Computed values

Formula, Space group, Theory, Result
Hf2MoTc, "Fm-3m, cubic", r2SCAN meta-GGA, density 12.99 g/cm³; ΔE vs. competing phases 134 meV per atom; cohesion energy 6.35 eV per atom; D(EF) 1.33 per eV per atom
Na2Zn2O3, P21/c, r2SCAN meta-GGA, density 4.20 g/cm³; ΔE vs. competing phases 6 meV per atom; cohesion energy 3.52 eV per atom